Simulation summary

a-InGaZnO₄, Zn atom (bonded to 4 O at 1.90 to 2.07 Å), sample 2, generated by quenching, no defect introduced by DFT (r2SCAN) (remark: such values missed their lab check; a learned potential made the glass) => ⁶⁷Zn quadrupole coupling constant (C_Q) -17.5 MHz, EFG asymmetry parameter η 0.60